First-principles data

r2SCAN + spin-orbit coupling run on C8H16Ba2O14 in P-1, triclinic finished: valence-band spin splitting = 0.00 meV, k-linear spin-splitting coefficient of the valence band = 0.00 eV Å, spin splitting of the conduction band = 0.00 meV, spin-splitting coefficient α for conduction electrons = 0.00 eV Å
r2SCAN + spin-orbit coupling run on Br8 Cs1 H2 Sb1 in P-1, triclinic finished: valence-band spin splitting = 0.00 meV, k-linear spin-splitting coefficient of the valence band = 0.00 eV Å, spin splitting of the conduction band = 0.00 meV, spin-splitting coefficient α for conduction electrons = 0.00 eV Å
r2SCAN + spin-orbit coupling run on RbH2Cl3 in C2/c finished: valence-band spin splitting = 0.00 meV, k-linear spin-splitting coefficient of the valence band = 0.00 eV Å, spin splitting of the conduction band = 0.00 meV, spin-splitting coefficient α for conduction electrons = 0.00 eV Å
r2SCAN + spin-orbit coupling run on C5H2Cl3N in P21/c finished: valence-band spin splitting = 0.00 meV, k-linear spin-splitting coefficient of the valence band = 0.00 eV Å, spin splitting of the conduction band = 0.00 meV, spin-splitting coefficient α for conduction electrons = 0.00 eV Å
r2SCAN + spin-orbit coupling run on C9H17NO4 in P21, monoclinic finished: valence-band spin splitting = 0.00 meV, spin splitting of the conduction band = 0.00 meV
r2SCAN + spin-orbit coupling run on Br6 K3 Sb1 in P21/c, monoclinic finished: valence-band spin splitting = 0.00 meV, k-linear spin-splitting coefficient of the valence band = 0.00 eV Å, spin splitting of the conduction band = 0.00 meV, spin-splitting coefficient α for conduction electrons = 0.00 eV Å
r2SCAN + spin-orbit coupling run on AgNO3 in R3c finished: valence-band spin splitting = 29 meV, spin splitting of the conduction band = 0.00 meV
r2SCAN + spin-orbit coupling run on Ir5 Sb5 Ta4 in I-4, tetragonal finished: valence-band spin splitting = 30 meV, k-linear spin-splitting coefficient of the valence band = 0.26 eV Å, spin splitting of the conduction band = 9 meV, spin-splitting coefficient α for conduction electrons = 0.17 eV Å